[r²SCAN] Sr3Ru4Ge4 (I-43m): Sr-4d N(EF) per eV per Sr atom = 0.21, Ru-4d N(EF) per eV per Ru atom = 0.58, Ge-4s N(EF) per eV per Ge atom = 0.033, Ge-4p N(EF) per eV per Ge atom = 0.18
[r²SCAN] Ti4W2Si3C3 (C2/c): Ti-3d N(EF) per eV per Ti atom = 0.74, W-5d N(EF) per eV per W atom = 0.77, Si-3p N(EF) per eV per Si atom = 0.19, C-2p N(EF) per eV per C atom = 0.069
[r²SCAN] Sm3Os (Pnma, #62): Sm-5d N(EF) per eV per Sm atom = 0.74, Os-5d N(EF) per eV per Os atom = 0.33
[r²SCAN] BaMg6Al2 (P4/mmm, #123): Ba-5d N(EF) per eV per Ba atom = 0.63, Al-3p N(EF) per eV per Al atom = 0.51
[r²SCAN] HfAgIn (Pmmn): Hf-5d N(EF) per eV per Hf atom = 1.19, Ag-4d N(EF) per eV per Ag atom = 0.054, In-5s N(EF) per eV per In atom = 0.039, In-5p N(EF) per eV per In atom = 0.36
[r²SCAN] Sr2Al3Si (R-3m): Sr-4d N(EF) per eV per Sr atom = 0.37, Al-3p N(EF) per eV per Al atom = 0.35, Si-3p N(EF) per eV per Si atom = 0.33
[r²SCAN] ScZr3Zn8 (R3m, #160): Sc-3d N(EF) per eV per Sc atom = 0.69, Zr-4d N(EF) per eV per Zr atom = 0.69, Zn-3d N(EF) per eV per Zn atom = 0.010
[r²SCAN] Mg3Al4 (R-3m, #166): Al-3p N(EF) per eV per Al atom = 0.30
[r²SCAN] Y5IrS4 (I4/mmm, #139): Y-4d N(EF) per eV per Y atom = 0.64, Ir-5d N(EF) per eV per Ir atom = 0.21, S-3p N(EF) per eV per S atom = 0.057
[r²SCAN] SrFeIrP2 (I-4m2): Sr-4d N(EF) per eV per Sr atom = 0.49, Fe-3d N(EF) per eV per Fe atom = 1.46, Ir-5d N(EF) per eV per Ir atom = 0.73, P-3p N(EF) per eV per P atom = 0.34
[r²SCAN] CrNi6Rh2 (C2/m, #12): Cr-3d N(EF) per eV per Cr atom = 0.97, Ni-3d N(EF) per eV per Ni atom = 1.01, Rh-4d N(EF) per eV per Rh atom = 0.75
[r²SCAN] MnRh14Ir (P4/mmm, #123): Mn-3d N(EF) per eV per Mn atom = 0.42, Rh-4d N(EF) per eV per Rh atom = 1.07, Ir-5d N(EF) per eV per Ir atom = 0.88
[r²SCAN] SrRhCu3 (Cmcm): Sr-4d N(EF) per eV per Sr atom = 0.40, Rh-4d N(EF) per eV per Rh atom = 0.73, Cu-3d N(EF) per eV per Cu atom = 0.11
[r2SCAN+rVV10] La5Se6 (C2/m, #12): La-5d N(EF) per eV per La atom = 0.81, La-4f N(EF) per eV per La atom = 0.15, Se-4p N(EF) per eV per Se atom = 0.064
[r²SCAN] Ta6WAl (Pm-3, #200): Ta-5d N(EF) per eV per Ta atom = 0.78, W-5d N(EF) per eV per W atom = 1.05, Al-3p N(EF) per eV per Al atom = 0.11
[r²SCAN] Hf6MoIr5 (Cmmm, #65): Hf-5d N(EF) per eV per Hf atom = 0.40, Mo-4d N(EF) per eV per Mo atom = 0.19, Ir-5d N(EF) per eV per Ir atom = 0.50
[r²SCAN] Y4Si2C (C2/m, #12): Y-4d N(EF) per eV per Y atom = 0.45, Si-3p N(EF) per eV per Si atom = 0.15, C-2p N(EF) per eV per C atom = 0.093
[r²SCAN] Pd5SbTe (P4/mmm, #123): Pd-4d N(EF) per eV per Pd atom = 0.43, Sb-5s N(EF) per eV per Sb atom = 0.11, Sb-5p N(EF) per eV per Sb atom = 0.71, Te-5s N(EF) per eV per Te atom = 0.11, Te-5p N(EF) per eV per Te atom = 0.47
[r²SCAN] Hf3Se4 (C2/m): Hf-5d N(EF) per eV per Hf atom = 0.83, Se-4p N(EF) per eV per Se atom = 0.10
[r²SCAN] TaNbW (C2/m, #12): Ta-5d N(EF) per eV per Ta atom = 0.77, Nb-4d N(EF) per eV per Nb atom = 0.76, W-5d N(EF) per eV per W atom = 0.85
[r²SCAN] NbIrIn (P-62m, #189): Nb-4d N(EF) per eV per Nb atom = 0.64, Ir-5d N(EF) per eV per Ir atom = 0.31, In-5s N(EF) per eV per In atom = 0.009, In-5p N(EF) per eV per In atom = 0.18
[r²SCAN] Mg3RhAg (Cmcm, #63): Rh-4d N(EF) per eV per Rh atom = 0.55, Ag-4d N(EF) per eV per Ag atom = 0.043
[r²SCAN] MgPt4 (Imma, #74): Pt-5d N(EF) per eV per Pt atom = 0.61
[r²SCAN] LaIrCuGe2 (I-4m2, #119): La-5d N(EF) per eV per La atom = 0.75, La-4f N(EF) per eV per La atom = 0.093, Ir-5d N(EF) per eV per Ir atom = 0.96, Cu-3d N(EF) per eV per Cu atom = 0.21, Ge-4s N(EF) per eV per Ge atom = 0.044, Ge-4p N(EF) per eV per Ge atom = 0.38